Computed values

(-111) facet of monoclinic HfO2 bearing 2.3 terminal and 2.3 bridging hydroxyl (OH) groups per square nanometer, reaction Ru(tmm)(CO)3 → RuC7H6O3* (in which the surface's O-H bond parts; Ru(tmm)(CO)3 = tricarbonyl(trimethylenemethane)ruthenium) at a full inhibitor layer of (dimethylamino)trimethylsilane (bound by SiMe3(NMe2) + H* → SiC3H9* + C2H7N; 3.1 per nm²), less one molecule per cell,, supercell area of 1.31 nm² / HSE06-D3(BJ)//r2SCAN+rVV10 (remark: not checked against measurements; the reference layer relaxed to a lower form) / transition-state energy (relative to the separated reactants): 0.33 eV / activation barrier (from the adsorbed state): 0.94 eV / shift of the transition-state energy by the inhibitor (inhibited less uninhibited surface, each at its best site): 0.50 eV / reaction energy (from the separated reactants to the adsorbed products): -0.63 eV
amorphous SiO2 film surface with an areal OH density of 4.1/nm², reaction Mo(CO)6 → Mo(CO)5* + CO at a full inhibitor layer of octylphosphonic acid (bound by OctPO3H2 + OH* → PC8H18O3* + H2O; 4.1 per nm²), supercell area of 1.45 nm² / ωB97M-V//r2SCAN+rVV10 (remark: not checked against measurements; from a constrained structure, not a true saddle; one patch of a glass that a learned potential made; the slab has a lower form) / transition-state energy (relative to the separated reactants): 5.40 eV / activation barrier (from the adsorbed state): 5.96 eV / shift of the transition-state energy by the inhibitor (inhibited less uninhibited surface, each at its best site): 5.18 eV
bare Ru(0001), reaction Co(CO)3(NO) → Co(CO)2(NO)* + CO* at a full inhibitor layer of (dimethylamino)trimethylsilane (bound by SiMe3(NMe2) → SiC5H14N* + ½ H2; 1.9 per nm²), 1.57 nm² cell / r2SCAN+rVV10 (remark: not checked against measurements; the inhibitors move aside, over an unknown barrier; the top may be a constrained point on the way into the layer) / transition-state energy (relative to the separated reactants): 0.12 eV / shift of the transition-state energy by the inhibitor (inhibited less uninhibited surface, each at its best site): 4.00 eV
amorphous MoO3 slab with a surface OH density of 4.1 per nm², modeling the native oxide on molybdenum, reaction O-H* + Ru(tmm)(CO)3 → O-Ru(CO)3(tmm·H)* (Ru(tmm)(CO)3 = tricarbonyl(trimethylenemethane)ruthenium) at a full inhibitor layer of bis(dimethylamino)dimethylsilane (bound by SiMe2(NMe2)2 + H* → SiC4H12N* + C2H7N; 2.0 per nm²), less one molecule per cell,, supercell area of 1.46 nm² / HSE06-D3(BJ)//r2SCAN+rVV10 (remark: not checked against measurements; an unconfirmed saddle; one patch of a glass that a learned potential made) / transition-state energy (relative to the separated reactants): 0.45 eV / activation barrier (from the adsorbed state): 1.42 eV / shift of the transition-state energy by the inhibitor (inhibited less uninhibited surface, each at its best site): 0.46 eV